{"formula": "HfZrNiAs", "sg": "P21/m", "xc": "r2SCAN meta-GGA", "C44 [GPa]": 116, "C55 [GPa]": 81.1, "C66 [GPa]": 101, "C15 [GPa]": -9.5, "C25 [GPa]": 3.4, "C35 [GPa]": -12.5}
{"formula": "monoclinic CuZn2SeO6", "sg": "No. 15", "xc": "r2SCAN meta-GGA", "C11 [GPa]": 241, "C12 [GPa]": 94.5, "C13 [GPa]": 97.6, "C22 [GPa]": 304, "C23 [GPa]": 117, "C33 [GPa]": 271}
{"formula": "monoclinic Mn6O5F7", "sg": "No. 5", "xc": "r²SCAN+U", "C11 [GPa]": 253, "C12 [GPa]": 83.7, "C13 [GPa]": 155, "C22 [GPa]": 167, "C23 [GPa]": 54.9, "C33 [GPa]": 260}
{"formula": "pyrochlore Hg2Ni2SF6", "xc": "r²SCAN+U", "C11 [GPa]": 144, "C12 [GPa]": 84.4, "C44 [GPa]": 29.2}
{"formula": "hexagonal Ta6Ga5", "sg": "No. 194", "xc": "r2SCAN meta-GGA", "C11 [GPa]": 278, "C12 [GPa]": 128, "C13 [GPa]": 111, "C33 [GPa]": 334, "C44 [GPa]": 104}
{"formula": "LiCrMo2O8", "sg": "P-1", "xc": "r²SCAN+U", "C45 [GPa]": -2.9, "C46 [GPa]": -4.3, "C56 [GPa]": 1.7}
{"formula": "tetragonal Sc2Bi", "sg": "No. 139", "xc": "r2SCAN meta-GGA", "C11 [GPa]": 91.3, "C12 [GPa]": 40.4, "C13 [GPa]": 53.2, "C33 [GPa]": 121, "C44 [GPa]": 19.2, "C66 [GPa]": 49.6}
{"formula": "triclinic Rb2Cu(H2P2O7)2·2H2O", "sg": "No. 2", "xc": "r2SCAN meta-GGA", "C24 [GPa]": 5.2, "C25 [GPa]": 1.9, "C26 [GPa]": -1.8, "C34 [GPa]": 5.1, "C35 [GPa]": 4.7, "C36 [GPa]": 0.9}